With PBEsol ΔSCF on r2SCAN+rVV10 geometries, we obtain for an O atom (bonded to H and C, and to Ti of the surface; donating an H bond to O) of intact adsorbed acetylacetone (enol) on bare TiN(100) (coverage 0.86 per nm²) (remark: not checked against measurements) a core-level O 1s binding-energy shift (relative to O bonded to H and C in gaseous Hacac, after adding the adsorbate-free surface's work function) of -3.09 eV. Calculations on Ni(acac)2 adsorbed on α-cristobalite SiO2(101) with 4.9 single silanols per nm² (coverage 0.61 per nm², intact) with rev-vdW-DF2//r2SCAN+rVV10 (remark: the same calculation in r2SCAN+rVV10 missed its lab check) yield a ΔE_ads (negative means binding) of -1.28 eV. With ωB97M-V//ωB97X-D3(BJ), we obtain for the fragmentation of gaseous SnFI3⁺ to SnFI2⁺ and a neutral I atom (remark: not checked against measurements) a dissociation energy (T = 0 K) of 0.88 eV. With DFT (r2SCAN), we obtain for an In atom (bonded to 6 O; 3.89 Å from the defect) at an O vacancy (charge 0; the missing O was bonded to 2 In and 2 Zn; nearest metals Zn at 1.6 Å, In at 2.0 Å, Zn at 2.2 Å, In at 2.6 Å and Zn at 2.7 Å) in amorphous InZnO_x (In/Zn = 1/3) (remark: such values missed their lab check, which had only other elements; a learned potential made the glass; it may ionize in a larger cell) a C_Q (e²qQ/h) of ¹¹⁵In of 102 MHz and a quadrupolar asymmetry of 0.47. With DFT (r2SCAN), we obtain for wurtzite AlN with Gd on 25% of the cation sites (stress-free, one quasi-random Al36Gd12N48 cell, uniform polarization reversal through the layered hexagonal structure) (remark: not checked against measurements) a polarisation switching barrier of 284.1 meV per formula unit and a ΔE between final and initial polarization states, E_final − E_initial, with dopants kept on their original sites of 12.1 meV per formula unit. With ωB97M-V/C-PCM//B3LYP-D4, we obtain for H3PO4-mediated Si–O bond cleavage of Si(OH)2F-OH in water (extra explicit waters: 3, etchant: 1 M, mechanism: associative) (remark: this method missed its lab check; the change with temperature is unreliable) a log10 of the Eyring rate constant per bond (s⁻¹) at 80 °C and 1 M etchant of 5.4 and a log10 of the Eyring rate constant per bond (s⁻¹) at 160 °C and 1 M etchant of 4.9. Calculations on Ir on Si's site in 4H-SiC in P63mc (on the hexagonal site of Si, net spin 0 μB at charge +1 and 1 μB at charge 0) with hybrid DFT (HSE06) yield a mass-weighted displacement ΔQ between charge states +1 and 0 of 0.70 amu^½ Å and a largest atomic displacement between the +1 and 0 charge states of 0.08 Å. Calculations on an O vacancy in amorphous In-Ga-Zn oxide (In:Ga:Zn = 1:4:1) (mean over samples) with DD-PBE0 + transition-state theory with r2SCAN prefactors (remark: a learned potential made the glass; not checked against measurements) yield a log10 of the defect diffusivity in cm²/s, charge +2, 100 °C of -22.7, a log10 of the defect diffusivity in cm²/s, charge +2, 200 °C of -18.2, a log10 of the defect diffusivity in cm²/s, charge +2, 300 °C of -15.3 and a log10 of the defect diffusivity in cm²/s, charge +2, 400 °C of -13.3. Calculations on randomly placed Al atoms on Pd sites in Pd2Al3 in P-3m1 (6.0 per 100 lattice sites, or 15% of the Pd sites) with DFT-PBEsol yield a volumetric mass density of 5.58 g/cm3 and a volume change relative to the perfect crystal with the same number of lattice sites (uncertainty at least 0.5 percentage points) of 1.6 %. With HSE06 on r2SCAN+rVV10 geometries, we obtain for a vacuum-separated ZrO2 (001) slab containing 6 cation planes and constructed from the non-centrosymmetric orthorhombic structure (space group Pca2_1) (polar axis along c, 2 H2O adsorbed on each surface and 1 H⁺ transferred from the positive to the negative surface per 27 Å² cell) (remark: not checked against measurements) a surface formation energy (mean of both faces, relative to the crystal and free H2O at 0 K) of -0.11 J/m², an energy with respect to the bulk monoclinic (P21/c) phase and isolated H2O at 0 K of 33.3 meV per cation and a bulk energy difference ΔE, parent phase minus monoclinic (P21/c) phase of 62.7 meV per cation. Calculations on Ni(CH3CH(CH3)NC(CH2)NCH(CH3)CH3)(iPr-amd) adsorbed on Ni/Si-terminated NiSi(111) (iPr-amd: N,N'-diisopropylacetamidinate) with rev-vdW-DF2 (remark: this method missed its lab check; some starts fell apart, so it may be short-lived) yield a ΔEf [Ni(s), CH4(g), NH3(g), H2(g) reference] of 10.86 eV. Calculations on substitutional Y_Hf defect at the (100) 180° domain wall of Pca2_1 HfO2 (wall without tetragonal-mode reversal or polar-layer shift, one q = -1 defect per 51 Å² of wall, located at (0.5, 0, 0.5) in the non-polar parent cell) with HSE06 on r2SCAN+rVV10 geometries (remark: not checked against measurements; uncorrected for its images' field, which can attract the wall) yield an abs(E_domain 1 − E_domain 2) of the defect of 0.004 eV. Calculations on substitutional nitrogen (N_O) near the interface in an amorphous HfO2-on-InGaZn4O7 stack, both layers amorphous (distance from interface 1 into the amorphous InGaZn4O7: 2.7 Å) with TASK (remark: one site in one model; a metastable level in HSE06; includes a wider rearrangement of the stack; the same calculation in HSE06 missed its lab check) yield a Fermi level above the amorphous InGaZn4O7 VBM at which charge states +2 and +1 have equal formation energy of 1.12 eV. With CCSD(T)//ωB97X-D3(BJ), we obtain for the gas-phase dissociative ionization e⁻ + SnH(OMe)2 → Sn(OMe)2⁺ (rearranged) + H + 2 e⁻ (remark: not checked against measurements) a thermochemical threshold Eth(0 K) of 9.31 eV. Calculations on the reaction [C4H9O3P]H* + MoO2Cl2 → [C4H9O3P]MoOCl2(OH)* at a full inhibitor layer of butylphosphonic acid (bound by BuPO3H2 + OH* → PC4H10O3* + H2O; 5.4 per nm²) on a-Al2O3 (7.2 OH/nm²) (supercell area of 1.11 nm²) with ωB97M-V//r2SCAN+rVV10 (remark: not checked against measurements; one patch of a glass that a learned potential made; the reference layer relaxed to a lower form; the slab has a lower form) yield an adsorbed-product state energy with respect to the isolated reactants of -0.03 eV. Calculations on K on Ga's site in ZnInGaO4 in R3m with hybrid DFT (HSE06) (remark: may be too deep) yield an E_ZPL (electron capture, initial charge -1) of 1.53 eV, a dFC (electron capture, initial charge state -1) of 1.14 eV, an average phonon energy for electron capture in charge state -1 of 42 meV, a lower-bound estimate of the Huang–Rhys parameter S for electron trapping in charge state -1 of 27.4 and a classical CC-diagram barrier to nonradiative electron trapping by a defect of charge -1 of 0.03 eV. Calculations on L10 PdZn in P4/mmm ((101) top surface, current along [010], single crystal with fully diffuse surfaces) with r2SCAN + a Boltzmann size-effect model (remark: not checked against measurements; its bulk resistivity comes from a calculation that missed its lab check) yield a resistivity of a 5 nm wide square wire at 295 K of 46.2 μΩ cm, a resistivity of a 10 nm wide square wire at 295 K of 25.6 μΩ cm and a resistivity of a 20 nm wide square wire at 295 K of 15.1 μΩ cm. Calculations on RuO2 adsorbed on N-precovered Ru(0001) with 5.9 N atoms per nm² (A = 1.02 nm²) with rev-vdW-DF2 yield a shortest bond between an Ru atom of the adsorbate and an Ru atom of the surface of 2.52 Å, a d_min(O–Ru), adsorbate O to surface Ru of 2.05 Å and a longest Ru-O bond length in the adsorbate of 1.79 Å. With LAK, we obtain for LaCuAl3 in I4mm, no. 107 (r2SCAN-optimized geometry) an average Fermi velocity of 7.97 ×10⁵ m/s. With B2GP-PLYP-D3(BJ)//ωB97X-D3(BJ), we obtain for the AsOF⁻ + O dissociation channel of electron attachment to an isolated AsO2F molecule (remark: not checked against measurements) a thermochemical threshold Eth(0 K) of 1.33 eV. With B2GP-PLYP-D3(BJ)//ωB97X-D3(BJ), we obtain for the gas-phase ion-pair dissociation e⁻ + POF → PO⁺ + F⁻ + e⁻ (remark: not checked against measurements) a thermochemical threshold Eth(0 K) of 10.54 eV. Calculations on the reaction Co(acac)* → Co(CH3C(O)CHC(CH2)O)* + H* on Al/Co-terminated CoAl(110) (acac: acetylacetonate) with optB88-vdW//rev-vdW-DF2 (remark: this method puts whole depositions too far uphill; the program warned about an electronic state) yield an energy change of the surface reaction, each species adsorbed on its own of -0.26 eV. Calculations on HfCl4 adsorbed on a full inhibitor layer of trichloro(propyl)silane (bound by Si(nPr)Cl3 → SiC3H7* + 3 Cl*; 1.3 per nm²) on bare W(110) surface (supercell area of 1.48 nm²) with transition-state theory on rev-vdW-DF2//r2SCAN+rVV10 (remark: not checked against measurements; with estimated vibrations) yield an Arrhenius activation energy Ea,des for desorption of the intact molecule, T = 250 °C of 0.80 eV, a base-10 logarithm of the rate constant for desorption of the intact molecule in s⁻¹ at 150 °C of 8.8, a base-10 logarithm of the rate constant for desorption of the intact molecule in s⁻¹ at 250 °C of 10.6 and a base-10 logarithm of the rate constant for desorption of the intact molecule in s⁻¹ at 350 °C of 11.9. Calculations on the fourth intermediate in the aqueous cleavage of the Si-O bond of Si(OSiH3)F2-OSiH3 (a cluster model of SiO2) by water (helped by NH4⁺) (3 further explicit waters, etchant at 1 mol/L, associative path; at this point: adduct) with B3LYP-D4/C-PCM yield a r(Si–O_leaving) of 1.923 Å.